Calculated properties

formula, space group, case, method, remark, net spin moment of the cell [μB], largest spin moment on one atom [μB]
ordered Ga0.375Al0.625As, Cm, "neutral point defect V_Al (site 2 of 4), 32-atom simulation cell", DFT (LDA), doubtful, 0.000, 0.000
Li2B4O7, I41cd, "F substituting for O (site 3 of 4), 1 in 28", TASK, -, 0.997, 0.306
InGaP2, R3m, "neutral P vacancy (site 7 of 8), 48-atom cell", hybrid DFT (HSE06), doubtful, 0.500, 0.050
Na2SrSnI6, R3, "neutral point defect V_Sr, 40-atom simulation cell", DFT (r2SCAN), -, 2, 0.149